compound  space group  theory  result
Mg8Ni2Rh  C2/m  r2SCAN  elastic constant C<sub>11</sub> 114 GPa; elastic constant C<sub>12</sub> 43.2 GPa; elastic constant C<sub>13</sub> 27.8 GPa; elastic constant C<sub>22</sub> 107 GPa; elastic constant C<sub>23</sub> 43.7 GPa; elastic constant C<sub>33</sub> 144 GPa
Sc2NiGe2  C2/m  r2SCAN  minimum Ni–Ge interatomic distance 2.32 angstrom; minimum Sc–Ge interatomic distance 2.76 angstrom
Sc3ZrN4  Cmmm  r2SCAN  luminous transmittance T<sub>lum</sub> for a 10 nm thin film 93 %; spectral width of the indefinite-permittivity range 0.00 eV; mean ε2 over 800–2500 nm (interband only, no Drude term) 0.86
Ag<sub>2</sub>CuGaSe<sub>4</sub>  I-4  r2SCAN  E<sub>f</sub> -0.3 eV atom⁻¹
La<sub>5</sub>PdTe<sub>4</sub>  I4/mmm  r2SCAN+rVV10  interband part of Im ε(ω) at a photon energy of 0.5 eV 60; interband part of Im ε(ω) at a photon energy of 0.75 eV 21; interband part of Im ε(ω) at a photon energy of 1 eV 11; interband part of Im ε(ω) at a photon energy of 1.25 eV 7.8; interband part of Im ε(ω) at a photon energy of 1.5 eV 5.1; interband part of Im ε(ω) at a photon energy of 2 eV 4.5
Mg<sub>2</sub>CoZn  Imm2  r2SCAN  minimum Co–Zn interatomic distance 2.47 angstrom; minimum Mg–Co interatomic distance 2.72 angstrom
Sc<sub>5</sub>Ir<sub>6</sub>In  Immm  r2SCAN  E<sub>f</sub> -1.0 eV atom⁻¹
Ca<sub>7</sub>Pt<sub>2</sub>Ag<sub>2</sub>  Imm2  r2SCAN  average net Bader charge per Ca atom 1.27 e; average net Bader charge per Pt atom -2.62 e; average net Bader charge per Ag atom -1.83 e
Y<sub>3</sub>Mg<sub>3</sub>Cu<sub>2</sub>Au  P-62m  r2SCAN  partial DOS of Y 4d states at E<sub>F</sub> per eV and Y atom 1.39; partial DOS of Cu 3d states at E<sub>F</sub> per eV and Cu atom 0.095; partial DOS of Au 5d states at E<sub>F</sub> per eV and Au atom 0.059
C<sub>12</sub>H<sub>8</sub>FN<sub>2</sub>O<sub>2</sub>V  P-1  HSE06  theoretical band gap 3.5 eV
K<sub>3</sub>MnCr<sub>2</sub>Se<sub>6</sub>  C2/m  r2SCAN  m(Mn) 3.97 μ_B; m(Cr) 2.99 μ_B
graftonite-type manganese(II) phosphate  -  r2SCAN+U  b-axis electron effective mass 0.43 m₀; m<sub>e</sub>* (14° from [100]) 0.49 m₀; electron effective mass along a direction 14° from the reciprocal axis c* 0.53 m₀
CuGa<sub>4</sub>Al  I4/mcm  r2SCAN  minimum Cu–Al interatomic distance 2.52 angstrom; minimum Cu–Ga interatomic distance 2.63 angstrom
TiMnP  P-62m  r2SCAN  magnetic moment 0.2 μ_B/atom
SrCeN<sub>2</sub>  R-3m  r2SCAN  average net Bader charge per Sr atom 1.43 e; average net Bader charge per Ce atom 1.99 e; average net Bader charge per N atom -1.71 e
CaCdFeF<sub>6</sub>  P4<sub>2</sub>nm  r2SCAN+U  energy separation between the spin-up and spin-down valence band maxima 1.90 eV; opposite-spin conduction band edge above the CBM 0.18 eV
P2O3  P21/c  r2SCAN+rVV10 shifted to the HSE06 gap  long-wavelength index of refraction 1.81; ion-clamped dielectric constant 3.29; 589 nm refractive index 1.85; Δn(λ → ∞) 0.128; birefringence (λ = 589 nm) 0.145; Abbe number V<sub>d</sub> 30
Ag<sub>4</sub>SO<sub>4</sub>  I-42m  r2SCAN  real dielectric function ε<sub>1</sub>(633 nm) 3.2; Im(ε) at 633 nm 0.09
Y<sub>13</sub>Mg<sub>2</sub>  P-1  r2SCAN  elastic shear modulus 23.0 GPa; modulus of elasticity 57.9 GPa; ν 0.26; ρ 4.16 g/cm^3; hydrostatic bulk modulus 39.6 GPa; universal anisotropy index A^U 1.1
YMg<sub>4</sub>Ga<sub>2</sub>  Cmmm  r2SCAN  mean Y Bader volume 18.7 Å^3; mean Mg Bader volume 12.3 Å^3; mean Ga Bader volume 39.8 Å^3
Hf<sub>3</sub>VGa<sub>2</sub>N<sub>2</sub>  P3m1  r2SCAN  bulk modulus B<sub>0</sub> 164 GPa
Ca4AgAl  P4/mmm  r2SCAN  real dielectric function ε<sub>1</sub>(633 nm) -9.1; Im(ε) at 633 nm 6.4
SrCaAuSn  F-43m  r2SCAN  absorption cross section per unit volume of a small sphere in water from 400 to 700 nm 26 μm²/μm³; absorption cross section per unit volume of a small sphere in water from 700 to 1350 nm 8.4 μm²/μm³
Y<sub>6</sub>CoRh  Pmn2<sub>1</sub>  r2SCAN  saturation magnetisation μ_0M_s 0.029 T; spin polarization ratio at the Fermi level 11 %
CaFe2NpO6  P1  r2SCAN+U  theoretical band gap 1.2 eV
Ti<sub>4</sub>Sb<sub>3</sub>  I-43d  r2SCAN  volume 20 Å³/atom
La<sub>3</sub>Pt<sub>2</sub>Au<sub>3</sub>  Cmcm  r2SCAN  L* 71; CIELAB a* (+ red, − green) 4; CIE b* -1; C* 4
AlZnAg₂S₄  I4̄  r2SCAN  sulfur 3p band centre (filled states only, Fermi level at zero) -2.77 eV
BaPaS<sub>3</sub>  Pnma  r2SCAN+rVV10  volume 29 Å³/atom
Sr<sub>2</sub>HfSnO<sub>6</sub>  Fm-3m  r2SCAN  volume 14 Å³/atom
Li<sub>2</sub>PbUBr<sub>8</sub>  P-1  r2SCAN+U shifted to the HSE06 gap  direct-transition absorption onset at α = 1 × 10⁴ cm⁻¹ 3.19 eV; theoretical absorption onset relative to the band gap 0.45 eV; direct-transition absorption onset at α = 10 × 10⁴ cm⁻¹ 5.01 eV; direct contribution to the absorption coefficient at 589 nm 0.00 per μm; η<sub>max</sub> of an ideal 0.5 μm thick solar cell (direct transitions only) 2.3 %
WIrB<sub>4</sub>  P-6m2  r2SCAN  λ<sub>dip</sub> (reflectance) 630 nm; reflectance at the local minimum of the reflection spectrum 35 %